* triclinic BaSrC$_4$ (P-1): r²SCAN mean distance from Sr to its 8 nearest neighbours 2.905 Å